Calculated properties

With rev-vdW-DF2 on r2SCAN+rVV10 geometries, we obtain for the reaction Si-O + H2 → Si-H + H-O of one molecule with one Si-O bond in ZrSiO4 in non-crystalline form (single site picked for low TS energy, d(Si–O) = 1.61 Å, attacked Si coordination 4 O, leaving O coordination 1 Si + 1 Zr, ∠Si–O–Zr = 126°) (remark: barely checked against measurements; a learned potential made the glass; other bonds change too; probably about 0.2 eV too low, to judge by coupled cluster on molecules; the search is unsure in glasses with a metal; the attacked bond doesn't fully break) an E(TS) − E(free molecule) − E(empty glass) of 1.36 eV and an E_a (from the molecule's lowest state next to the bond) of 1.35 eV.
Calculations on a shorted capacitor of polar (Pca21) HfO2 (001) between W(110) electrodes (8 cation planes thick, bcc W strained to fit the film, abrupt single-domain model, polarization counted from cubic fluorite, with 1/2 O removed and 1/2 N added for each outermost cation at its top interface) with RPBE on r2SCAN+rVV10 geometries (remark: not checked against measurements) yield a difference in average electron barrier height of the two interfaces (polarization up minus down) of -0.48 eV and a ΔE (P_up state minus P_down state) of 0.25 J/m^2.
With PBEsol on HSE06 geometries, we obtain for an O–Cd defect pair (O_P–Cd_Ga) in gallium phosphide (GaP) (charge -1, spin 1/2, about C3v symmetry, nucleus: Ga with 4 P at 2.36 to 2.37 Å, 3.99 Å from the atom with the most spin, mean of 3 alike) (remark: this charge is never the stable one; probably depends on the cell's size; rough, as it's sensitive to the k-mesh; the isotropic part lacks core polarization) a gallium-69 contact hyperfine constant of 26.2 MHz and a dipolar hyperfine coupling T(⁶⁹Ga) (A∥ = A_iso + 2T) of 1.26 MHz.
With PBEsol, we obtain for O-deficient, Eu-doped monoclinic HfO2 (P21/c), 18.8% of cation sites holding Eu and 4.69% of O sites empty for charge neutrality (cell and ions relaxed to zero stress, single Hf26Eu6O61 SQS cell) (remark: not checked against measurements; the polar phase is strongly distorted; a more distorted form of the stress-free polar phase is lower) a ΔE relative to the polar Pca2_1 phase of -41.2 meV per formula unit.